formula	system	functional	remark	result
amorphous InGaZnO₄ quenched at 270 K/ps	O atom (neighbours Ga at 1.86 Å (which has 4 O), In at 2.15 Å (6 O), In at 2.35 Å (6 O), In at 2.45 Å (6 O)), quenched structure 1, no defects	LAK ΔSCF on r²SCAN geometries	not checked against measurements; a learned potential made the glass	EB(O 1s) − ⟨EB(O 1s, defect-free film)⟩ 0.09 eV
non-crystalline SiO₂ with 4.1 surface OH groups per square nanometer	reaction O-H* + Mo(C6H6)2 → O-Mo(C6H6)(C6H6·H)* at a full inhibitor layer of acetic acid (bound by AcOH + OH* → C2H3O2* + H2O; 3.4 per nm²), less one molecule per cell,, slab cell with a surface area of 1.45 nm²	r²SCAN+rVV10	not checked against measurements; an unconfirmed saddle; one patch of a glass that a learned potential made; the slab has a lower form	ΔE‡ (from the adsorbed state) 1.75 eV